First-principles data

## amorphous In-Ga-Zn oxide (In:Ga:Zn = 3:1:1), Ga atom (bonded to 5 O; 3.96 Å from the defect) at an O vacancy holding two H (charge +2; as one H on metal and a hydroxyl; the missing O was bonded to 3 In; nearest metals In at 1.8 Å, In at 2.5 Å, In at 2.7 Å, Zn at 3.3 Å and In at 3.5 Å)
r2SCAN results
remark: not checked against measurements; a learned potential made the glass; without the cell's charged background, about 0.2 eV higher per unit of positive charge; with the core hole its sign may differ
initial-state ΔBE(Ga 1s) vs. the Ga mean in the defect-free film: 0.07 eV
ΔEB(Ga 1s, initial state) with respect to the same site in the defect-free cell: 0.04 eV

## glassy InGaZnO4, Ga atom (bonded to 4 O; 2.61 Å from the defect) at interstitial H (charge +1; as a hydroxyl; nearest metals Zn at 2.3 Å, In at 2.5 Å, Zn at 2.6 Å, Ga at 2.6 Å and Zn at 2.8 Å)
r2SCAN results
remark: not checked against measurements; a learned potential made the glass; without the cell's charged background, about 0.2 eV higher per unit of positive charge; with the core hole its sign may differ
initial-state ΔBE(Ga 1s) vs. the Ga mean in the defect-free film: 0.17 eV
ΔEB(Ga 1s, initial state) with respect to the same site in the defect-free cell: 0.00 eV

## indium gallium oxide (amorphous, 3 In per 1 Ga), Ga atom (with a share of the trapped electrons; neighbours O at 1.86, 1.88 and 1.89 Å; nearest metal In at 2.74 Å; 1.31 Å from the defect) at an O vacancy holding one H (charge -1; as H on metal; the missing O was bonded to 3 In and 1 Ga; nearest metals Ga at 1.3 Å, In at 1.7 Å, In at 2.6 Å, In at 2.6 Å and In at 3.7 Å)
r2SCAN results
remark: not checked against measurements; a learned potential made the glass; metals trap two of the electrons, and in HSE06 such forms are almost never as stable as charge +1; without the cell's charged background, about 0.2 eV higher per unit of positive charge; with the core hole its sign may differ
initial-state ΔBE(Ga 1s) vs. the Ga mean in the defect-free film: 0.51 eV
ΔEB(Ga 1s, initial state) with respect to the same site in the defect-free cell: 0.41 eV

## amorphous In-Ga-Zn oxide (In:Ga:Zn = 1:1:2), Ga atom (bonded to 4 O; 2.80 Å from the defect) at an O vacancy (charge +2; the missing O was bonded to 1 In, 1 Ga and 2 Zn; nearest metals Zn at 2.4 Å, In at 2.4 Å, Zn at 2.6 Å, Ga at 2.8 Å and Ga at 3.6 Å)
r2SCAN results
remark: not checked against measurements; a learned potential made the glass; includes a lasting rearrangement of the glass; without the cell's charged background, about 0.2 eV higher per unit of positive charge; with the core hole its sign may differ
initial-state ΔBE(Ga 1s) vs. the Ga mean in the defect-free film: 0.54 eV
ΔEB(Ga 1s, initial state) with respect to the same site in the defect-free cell: 0.97 eV

## amorphous In-Ga oxide (In:Ga = 1:5), Ga atom (neighbours O at 1.82, 1.87, 1.90 and 1.92 Å; nearest metal Ga at 2.80 Å; 2.12 Å from the defect) at an O vacancy (charge +2; the missing O was bonded to 3 Ga; nearest metals Ga at 1.7 Å, Ga at 2.1 Å, Ga at 2.2 Å, Ga at 2.4 Å and Ga at 3.2 Å)
r2SCAN results
remark: not checked against measurements; a learned potential made the glass; without the cell's charged background, about 0.2 eV higher per unit of positive charge; with the core hole its sign may differ
initial-state ΔBE(Ga 1s) vs. the Ga mean in the defect-free film: 0.82 eV
ΔEB(Ga 1s, initial state) with respect to the same site in the defect-free cell: 0.88 eV

## amorphous Ga-Zn oxide (Ga:Zn = 1:1), Ga atom (bonded to 4 O; 2.63 Å from the defect) at interstitial H (charge +1; as a hydroxyl; nearest metals Ga at 2.3 Å, Zn at 2.3 Å, Ga at 2.4 Å, Ga at 2.6 Å and Zn at 2.8 Å)
r2SCAN results
remark: not checked against measurements; a learned potential made the glass; without the cell's charged background, about 0.2 eV higher per unit of positive charge; with the core hole its sign may differ
initial-state ΔBE(Ga 1s) vs. the Ga mean in the defect-free film: 0.22 eV
ΔEB(Ga 1s, initial state) with respect to the same site in the defect-free cell: 0.30 eV

## amorphous 3:1:2 indium-gallium-zinc oxide, Ga atom (bonded to 5 O; 2.98 Å from the defect) at interstitial H (charge -1; as a hydroxyl; nearest metals Zn at 2.2 Å, In at 2.4 Å, In at 2.6 Å, In at 2.7 Å and Ga at 3.0 Å)
r2SCAN results
remark: not checked against measurements; a learned potential made the glass; metals trap two of the electrons, and in HSE06 such forms are almost never as stable as charge +1; without the cell's charged background, about 0.2 eV higher per unit of positive charge; with the core hole its sign may differ
initial-state ΔBE(Ga 1s) vs. the Ga mean in the defect-free film: 0.22 eV
ΔEB(Ga 1s, initial state) with respect to the same site in the defect-free cell: -0.18 eV

## gallium zinc oxide (amorphous, 2 Ga per 1 Zn), Ga atom (bonded to 4 O; 3.07 Å from the defect) at an O vacancy holding two H (charge +2; as one H on metal and a hydroxyl; the missing O was bonded to 3 Ga; nearest metals Ga at 1.6 Å, Ga at 2.0 Å, Ga at 2.7 Å, Ga at 3.4 Å and Ga at 3.4 Å)
r2SCAN results
remark: not checked against measurements; a learned potential made the glass; includes a lasting rearrangement of the glass; without the cell's charged background, about 0.2 eV higher per unit of positive charge; with the core hole its sign may differ
initial-state ΔBE(Ga 1s) vs. the Ga mean in the defect-free film: -0.12 eV
ΔEB(Ga 1s, initial state) with respect to the same site in the defect-free cell: -0.11 eV

## glassy Ga2O3, Ga atom (bonded to 4 O; to 5 O without the defect; 2.24 Å from the defect) at an O vacancy (charge 0; the missing O was bonded to 4 Ga; nearest metals Ga at 1.4 Å, Ga at 2.0 Å, Ga at 2.1 Å, Ga at 2.2 Å and Ga at 3.4 Å)
r2SCAN results
remark: not checked against measurements; a learned potential made the glass; with the core hole its sign may differ
initial-state ΔBE(Ga 1s) vs. the Ga mean in the defect-free film: 0.35 eV
ΔEB(Ga 1s, initial state) with respect to the same site in the defect-free cell: 0.29 eV

## amorphous 1:1:4 indium-gallium-zinc oxide, Ga atom (bonded to 5 O; 3.67 Å from the defect) at an O vacancy holding one H (charge +1; as H on metal; the missing O was bonded to 1 In and 3 Zn; nearest metals Zn at 1.9 Å, Zn at 1.9 Å, Zn at 1.9 Å, In at 2.4 Å and Zn at 3.4 Å)
r2SCAN results
remark: not checked against measurements; a learned potential made the glass; without the cell's charged background, about 0.2 eV higher per unit of positive charge; with the core hole its sign may differ
initial-state ΔBE(Ga 1s) vs. the Ga mean in the defect-free film: -0.23 eV
ΔEB(Ga 1s, initial state) with respect to the same site in the defect-free cell: 0.09 eV

## amorphous In-Ga oxide (In:Ga = 1:1), Ga atom (neighbours O at 1.83, 1.85, 1.86 and 1.87 Å; nearest metal Ga at 2.94 Å), defect-free, quenched sample 4
r2SCAN results
remark: not checked against measurements; a learned potential made the glass
initial-state ΔBE(Ga 1s) vs. the Ga mean in the defect-free film: 0.21 eV

## amorphous In-Ga-Zn oxide (In:Ga:Zn = 2:1:3), Ga atom (bonded to 4 O; 2.76 Å from the defect) at an O vacancy (charge +2; the missing O was bonded to 2 In, 1 Ga and 1 Zn; nearest metals In at 2.4 Å, In at 2.5 Å, Zn at 2.6 Å, Ga at 2.8 Å and Zn at 2.9 Å)
r2SCAN results
remark: not checked against measurements; a learned potential made the glass; without the cell's charged background, about 0.2 eV higher per unit of positive charge; with the core hole its sign may differ
initial-state ΔBE(Ga 1s) vs. the Ga mean in the defect-free film: -0.56 eV
ΔEB(Ga 1s, initial state) with respect to the same site in the defect-free cell: 0.19 eV

## amorphous 1:3:2 indium-gallium-zinc oxide, Ga atom (bonded to 4 O; 3.96 Å from the defect) at an O vacancy (charge 0; the missing O was bonded to 2 Ga and 1 Zn; nearest metals Ga at 1.5 Å, Ga at 1.8 Å, Zn at 2.7 Å, Ga at 3.4 Å and Zn at 3.5 Å)
r2SCAN results
remark: not checked against measurements; a learned potential made the glass; with the core hole its sign may differ
initial-state ΔBE(Ga 1s) vs. the Ga mean in the defect-free film: 0.26 eV
ΔEB(Ga 1s, initial state) with respect to the same site in the defect-free cell: 0.25 eV